a-GeS2, reaction S-S + HBr → S-Br + H-S of one molecule with one S-S bond, at one 2.06 Å bond picked for a low product, with the attacked S bonded to 1 S and 1 Ge, and the leaving S to 1 S and 1 Ge at an angle of 114° to the bond, at the transition state by r²SCAN+rVV10 (remark: a learned potential made the glass) -> partial charge of the attacked sulfur from Bader analysis -0.18 e, net atomic charge of the leaving S from Bader analysis -0.01 e, Bader charge on the Br atom of the molecule -0.60 e, net Bader charge on the transferring H 0.11 e